* BaAcAg4 in #191: DFT (r2SCAN) calculated band gap in the presence of spin-orbit coupling 0.00 eV
* BaCuSn2S4 in Cmcm: DFT (r2SCAN) calculated band gap in the presence of spin-orbit coupling 0.00 eV
* Ba2Zn3Sn in Fmmm: DFT (r2SCAN) calculated band gap in the presence of spin-orbit coupling 0.00 eV
* Zr2Pd9Sb in #123: DFT (r2SCAN) calculated band gap in the presence of spin-orbit coupling 0.00 eV
* Pd2CuAu in #160: DFT (r2SCAN) calculated band gap in the presence of spin-orbit coupling 0.00 eV
* Cs2AgI in Cmcm: hybrid DFT (HSE06) calculated band gap in the presence of spin-orbit coupling 0.00 eV
* Fe2Ni2Pd2Pt in C2/m: DFT (r2SCAN) calculated band gap in the presence of spin-orbit coupling 0.00 eV
* BaIn7Sn5 in #44: DFT (r2SCAN) calculated band gap in the presence of spin-orbit coupling 0.00 eV
* Tl3MnSc3S8 in R-3m: DFT (r2SCAN) calculated band gap in the presence of spin-orbit coupling 0.00 eV
* MnNp3N6 in Cmc21: DFT (r2SCAN) calculated band gap in the presence of spin-orbit coupling 0.00 eV
* InZrTe in #129: hybrid DFT (HSE06) calculated band gap in the presence of spin-orbit coupling 0.00 eV
* InSnSb in #156: hybrid DFT (HSE06) calculated band gap in the presence of spin-orbit coupling 0.00 eV
* SrGe5Br12 in C2/m: hybrid DFT (HSE06) calculated band gap in the presence of spin-orbit coupling 2.91 eV
* Ti10Sb7 in #162: DFT (r2SCAN) calculated band gap in the presence of spin-orbit coupling 0.00 eV
* MnCo3Pt4 in #51: DFT (r2SCAN) calculated band gap in the presence of spin-orbit coupling 0.00 eV
* MgGaSn2 in P4/mmm: DFT (r2SCAN) calculated band gap in the presence of spin-orbit coupling 0.00 eV